DFT results

- SiH₂Cl on the Co/Si-terminated (110) surface of CoSi₂: rev-vdW-DF2 sum of net atomic Bader charges over the adsorbate -0.08 e, work function change upon adsorption at one adsorbate per 1.21 nm² -0.04 eV, highest harmonic wavenumber of the adsorbate 2165 cm⁻¹
- CH3CHCH adsorbed on Al/Co-terminated CoAl(110): rev-vdW-DF2 sum of net atomic Bader charges over the adsorbate -0.78 e, work function change upon adsorption at one adsorbate per 0.91 nm² -0.43 eV, highest harmonic wavenumber of the adsorbate 3008 cm⁻¹